{"compound": "rutile TiO2", "system": "vanadium substitutional on Ti, charge 0, spin 1/2, about C2v symmetry, nucleus: Ti with 6 O at 1.90 to 2.01 Å, 2.92 Å from the atom with the most spin, mean of 2 alike", "method": "r2SCAN on HSE06 geometries", "remark": "not checked against measurements; its structure isn't quite that of the measured centre", "e²qQ/h of ⁴⁷Ti [MHz]": -18.6}
{"compound": "beta-Ga2O3", "space_group": "C2/m, monoclinic", "system": "Ti_Ga–v_Ga, charge +1, spin 1/2, on the Ga site with 4 O at a mean 1.84 Å and the Ga site with 4 O at a mean 1.84 Å, about C2 symmetry, nucleus: Ti with 6 O at 1.86 to 2.05 Å, part of the defect, 3.67 Å from the atom with the most spin", "method": "PBEsol on HSE06 geometries", "remark": "not checked against measurements; the ground state is unsure; may be spin-contaminated", "e²qQ/h of ⁴⁷Ti [MHz]": 17.1}